Simulation summary

GdInPo2 (space group R-3m) / r2SCAN+rVV10 shifted to the HSE06 gap / static refractive index n(0) 3.62 / ε∞ 13.1 / refractive index at 589 nm 4.64 / birefringence in the long-wavelength limit 0.172 / birefringence at a wavelength of 589 nm 0.030 / direct-transition absorption onset at α = 1 × 10⁴ cm⁻¹ 1.00 eV
TlPbBiCl6 (space group P-31c) / r2SCAN+rVV10 / enthalpy of formation -1.27 eV per atom